Simulation summary

Formula & Space group & Theory & Result \\
\hline
TiFe6Si3 & R3m & DFT (r2SCAN) & mass per unit volume 7.17 g/cm^3; crystal binding energy relative to isolated atoms 4.99 eV atom⁻¹; total DOS at the Fermi energy 0.149 per eV per atom \\
Li2BeGeO4 & Pc, No. 7 & DFT (r2SCAN) & mass per unit volume 3.55 g/cm^3; formation energy with respect to competing phases -26 meV per atom; crystal binding energy relative to isolated atoms 5.14 eV atom⁻¹ \\